Computed values

the cobalt copper germanide CoCuGe2 (#4) was studied in r2SCAN meta-GGA, where its volume equals 13.3 Å³/atom.
Within r2SCAN meta-GGA, GdAg24InRh6F48 (#2) is found to have a volume of 14.1 Å³/atom.